Computed values

CsRbSiTe2S in C2/m was studied in r²SCAN+rVV10, where its electrons per atom (filled shells, Cs 5p) equals 6.0, its band centre from the valence band top (filled shells, Cs 5p) equals -8.13 eV, its electrons per atom (filled shells, Rb 4p) equals 6.0, its band centre from the valence band top (filled shells, Rb 4p) equals -10.92 eV, its electrons per atom (filled shells, Si 3p) equals 2.3 and its electrons per atom (filled shells, Te 5s) equals 1.8.

Within r2SCAN, the Mössbauer signal from 121Sb nuclei in Zn3Pt4Sr2Sb in P-4m2 is found to have an isomer shift against InSb (Sb) of 1.35 mm/s, a quadrupole coupling (Sb) of 1.85 mm/s, a field gradient Vzz (Sb) of -4.21 ×10²¹ V/m² and a field gradient's asymmetry (Sb) of 0.00.

Within r2SCAN, Fe3Tb4B6 in C2/m is found to have a resistivity times mean free path along worst axis of 68.4 ×10⁻¹⁶ Ω m².

Within r²SCAN+rVV10, MnYKSe3 in Cmcm is found to have an electron effective mass of 3.10 m_e.

ZrSc2B6 in P6/mmm was studied in r2SCAN, where its states at the Fermi level equals 0.25 per eV per atom.

Ir3Hf2Ca in P4/mmm was studied in r2SCAN, where its volume equals 18 Å³/atom.

Within r2SCAN, Np3CeO8 in Cmmm is found to have an electron density of states mass of 9.9 m_e, an effective density of conduction states at 300 K of 7.8e+20 per cm³, a distance to the next conduction band of its spin of 0.00 eV, a distance to the conduction bottom of the other spin of 0.22 eV, a hole mass of 5.4 m_e and a hole density of states mass of 4.0 m_e.

Within r2SCAN, Li4MnH6 in Im-3m is found to have a magnetic moment of 0.0 μB/atom.

Within r2SCAN, MoScC2 in R-3m is found to have a resistivity times mean free path along worst axis of 11.6 ×10⁻¹⁶ Ω m².

NaMnFe2(PO4)3 in C2/c was studied in r²SCAN+U, where its nearest neighbours (P–O) equals 1.52 Å, its nearest neighbours (Fe–O) equals 1.90 Å, its nearest neighbours (Mn–O) equals 2.17 Å and its nearest neighbours (Na–O) equals 2.34 Å.

Within r²SCAN shifted to the HSE06 gap, Li2EuGeSe3S in Cm is found to have a theoretical onset above band gap of 0.09 eV, an onset of direct absorption at 10 per μm of 2.74 eV, a direct absorption at 589 nm of 3.6 per μm and an efficiency of an ideal solar cell 0.5 μm thick by direct absorption of 20.9 %.

Within r2SCAN, Ag4Ca2F9 in C2/c is found to have a plasma frequency of 0.50 eV, a rms Fermi velocity of 0.59 ×10⁵ m/s, a resistivity times mean free path of 125 ×10⁻¹⁶ Ω m², a lowest plasma frequency of 0.30 eV, a highest plasma frequency of 0.68 eV and a resistivity times mean free path along best axis of 69.6 ×10⁻¹⁶ Ω m².

Within r²SCAN+U, Ti8MgO16 in P1 is found to have an electron mass (at 9° from b) of 1.2 m_e, an electron mass (at 8° from the normal to the ab plane) of 3.1 m_e and an electron mass (at 6° from the normal to the bc plane) of 16 m_e.

Within r2SCAN, GaRhMg4 in I4/mcm is found to have a field gradient Vzz (Mg) of 2.11 ×10²¹ V/m², a field gradient's asymmetry (Mg) of 0.73, a quadrupole coupling size (Mg) of 10.1 MHz, a highest NQR line (Mg) of 2.80 MHz, a field gradient Vzz (Rh) of -1.72 ×10²¹ V/m² and a field gradient's asymmetry (Rh) of 0.00.

Within r2SCAN, InGa2Sn in Pmmn is found to have a states at the Fermi level per eV per atom of its element (In 5s) of 0.090, a states at the Fermi level per eV per atom of its element (In 5p) of 0.31, a states at the Fermi level per eV per atom of its element (Ga 4s) of 0.073, a states at the Fermi level per eV per atom of its element (Ga 4p) of 0.34, a states at the Fermi level per eV per atom of its element (Sn 5s) of 0.070 and a states at the Fermi level per eV per atom of its element (Sn 5p) of 0.42.

Pt9Pd2Cr in P4/mmm was studied in r2SCAN, where its bulk modulus equals 245 GPa.

Within r²SCAN+U, Yb2CuS2O14Te2 in P-1 is found to have a mean Bader basin volume (Yb) of 12.2 Å³, a mean Bader basin volume (Cu) of 9.1 Å³, a mean Bader basin volume (Te) of 19.9 Å³, a mean Bader basin volume (S) of 3.5 Å³ and a mean Bader basin volume (O) of 15.3 Å³.

Within r²SCAN+rVV10, C11H18Cl3N3O3 in Pc is found to have an electron effective mass of 13.00 m_e.

Within r2SCAN, RhCo2La4 in I-42d is found to have a states at the Fermi level of 0.82 per eV per atom.

triclinic Ca2P2O7·2H2O was studied in r2SCAN, where its bulk over shear modulus equals 1.72, its longitudinal sound speed equals 5.88 km/s, its transverse sound speed equals 3.36 km/s, its mean sound speed equals 3.74 km/s, its Debye temperature equals 500 K and its minimum lattice thermal conductivity equals 1.4 W/(m K).

LaCrRuO6 in P-1 was studied in r²SCAN+U, where its theoretical least direct gap equals 0.67 eV.

Within r2SCAN, Ho2(C2O4)(HPO3)2·4H2O in P-1 is found to have an electrons per atom (filled shells, P 3p) of 1.4, a band centre from the valence band top (filled shells, P 3p) of -4.99 eV, an electrons per atom (filled shells, O 2p) of 4.9 and a band centre from the valence band top (filled shells, O 2p) of -2.81 eV.

Bi2Cs4O5 in Cm was studied in r²SCAN+rVV10 shifted to the HSE06 gap, where its refractive index at 589 nm (along a) equals 1.89, its refractive index at 589 nm (perpendicular to the ab plane) equals 1.95 and its refractive index at 589 nm (along b) equals 1.96.

Ga2Pd9Y in P4/mmm was studied in r2SCAN, where its volume equals 16 Å³/atom.

Zr4O in Pm-3m was studied in r2SCAN, where its shear modulus equals 67.4 GPa, its Young's modulus equals 173 GPa, its Poisson ratio equals 0.28, its density equals 6.72 g/cm³, its hydrostatic bulk modulus equals 131 GPa and its universal anisotropy index equals 0.37.

BiBaSe3 in C2/m was studied in r²SCAN+rVV10, where its mean Bader basin volume (Ba) equals 30.1 Å³, its mean Bader basin volume (Bi) equals 25.8 Å³ and its mean Bader basin volume (Se) equals 37.0 Å³.

NaTlNiF6 in P-31c was studied in r²SCAN+U, where its nearest neighbours (Ni–F) equals 2.01 Å, its nearest neighbours (Tl–F) equals 2.18 Å and its nearest neighbours (Na–F) equals 2.32 Å.

La4CNF2 in P2/m was studied in r2SCAN, where its volume equals 19 Å³/atom.

SrLa5Bi6 in C2/m was studied in r²SCAN+rVV10, where its plasma frequency equals 2.32 eV, its rms Fermi velocity equals 4.47 ×10⁵ m/s, its resistivity times mean free path equals 44.3 ×10⁻¹⁶ Ω m², its lowest plasma frequency equals 2.29 eV, its highest plasma frequency equals 2.35 eV and its resistivity times mean free path along best axis equals 43.0 ×10⁻¹⁶ Ω m².

Within r2SCAN, ZnRuY4 in F-43m is found to have a formation energy of -0.3 eV/atom.

Within r2SCAN, Rh6Mg5Si in Cmmm is found to have a states at the Fermi level of 0.35 per eV per atom.

GaAuBrCl3 in P1 was studied in r²SCAN+rVV10, where its distance to the next valence band equals 0.68 eV.